According to GGA-PBE, ordered Sn0.5Si0.5Ge4C (space group Cm) (+0.8% equibiaxial strain in (010)) has a density of states N(E) averaged over approximately EF ± 0.4 eV of 0.101 states/eV per atom.
According to MACE-MPA-0 (machine-learned potential), a sheet of BiSbSeTe2 (+0.8% uniaxial strain in its plane, at right angles to a shortest lattice vector) has a strain energy per atom of 0.300 meV/atom and a 2D uniaxial stress σ (positive in tension) of 0.375 N/m.
According to PBE0, ordered Ga0.5Al0.5As (space group P3m1) has a calculated band-gap energy of 2.19 eV.
According to GW (G0W0@PBE), 3C-SiC (space group F-43m) has a calculated lowest direct bandgap of 5.645 eV. As measured, it has a smallest direct gap of 5.8 eV (3C, X5v-X1c critical point transition, assigned with band calculation, reflectivity).
According to PBE+rVV10L, NbMo2S3Se3 (space group P3m1) (+1.5% biaxial strain in the (0001) plane) has a density of states N(E) averaged over approximately EF ± 0.2 eV of 0.296 states/eV per atom.
According to HSEsol, ordered SrZr0.5Ti0.5O3 (space group P4/mmm) has a calculated band-gap energy of 3.18 eV.
According to LDA, Sc2InN3 (space group P-3m1) (+3% biaxial strain in the (0001) plane, other dimensions held) has an average nearest-neighbor distance ⟨dNN⟩ of 2.272 Å, a min. N–1NN distance of 2.253 Å and a longest N bond length in the first coordination shell of 2.333 Å.
According to LAK, AsSb3STe5 (space group R3m) (remark: doubtful: the gap is so narrow that the bands may be inverted) has a harmonic average of the effective mass of holes over crystal directions of 0.059 mₑ.